Formula & Symmetry & Method & Mean atomic volume [Å³ per atom] \\
\hline
Li$_{4}$Cr$_{3}$F$_{12}$ & C2 & r²SCAN+U & 10.2 \\
Mg$_{2}$P & P$\bar{3}$m1 & r²SCAN & 23.1 \\